We ran r²SCAN on a Sb substitutional on C ($\mathrm{Sb_{C}}$) in TaC (Fm$\bar{3}$m) and found that its Bader charge of Sb is -0.85 e, its magnetic moment of Sb is 0 μB, its relaxation volume is 21.0 Å³, its shortest Sb-Ta distance is 2.53 Å and its shortest Sb-C distance is 3.17 Å.
We ran r²SCAN on Sb on Ga's site in zinc-blende GaSb (F-43m) (charge +2) and found that its Bader charge of Sb (one atom 0.0 Å from the defect's centre) is 0.03 e, its Bader charge of Sb (mean over 4 atoms 2.8 Å from the defect's centre) is -0.17 e and its Bader charge of Ga (mean over 11 atoms 4.4 Å from the defect's centre) is 0.31 e.
When Sb diffusion by exchange with a vacancy in AlOs (Pm$\bar{3}$m) (occupying the Os lattice site, associated with a missing Os atom) is calculated with r²SCAN, the Bader charge of Sb (at the transition state) is -0.59 e, the magnetic moment of Sb (at the transition state) is 0 μB, the relaxation volume (at the transition state) is 11.3 Å³, the shortest Sb-Al distance (at the transition state) is 2.74 Å and the shortest Sb-Os distance (at the transition state) is 2.81 Å.